Computed values

Crystal & Symmetry & Functional & Remark & Longitudinal wave speed cL in a polycrystal [km/s] & Transverse acoustic velocity vT in polycrystalline form [km/s] & θD from the mean sound velocity [K] \\
\hline
monoclinic Ru-Pt-Al compound Ru5PtAl6 & C2/m & PBEsol & doubtful: it relaxed to a cell whose proportions differ from the given one's by over 8% & 6.448 & 3.587 & 502.5 \\